First-principles data

- clinoenstatite-type magnesium metagermanate, iron at the magnesium position (Fe<sub>Mg</sub>), 4e (0, 0.09, 0.25), under optimal growth conditions for forming this defect: r2SCAN with HSE06 band edges defect formation energy E^f for a mid-gap Fermi level -0.29 eV
- V2Fe3Zn2 (Cmmm): r2SCAN with spin–orbit coupling MAE/V 0.27 MJ/m³, magnetic anisotropy ΔE 0.032 meV per magnetic atom
- Al<sub>2</sub>AuPt (P4mm, tetragonal), 197Au Mössbauer spectrum: r²SCAN Au quadrupole splitting -1.89 mm/s, V<sub>zz</sub> at the Au nucleus -17.8 ×10²¹ V/m², asymmetry parameter η of the Au EFG tensor 0.00
- Au<sub>2</sub>BaAsSe<sub>4</sub> (I222, orthorhombic): r2SCAN+rVV10 V<sub>zz</sub> at the Au nucleus -38.0 ×10²¹ V/m², asymmetry parameter η of the Au EFG tensor 0.08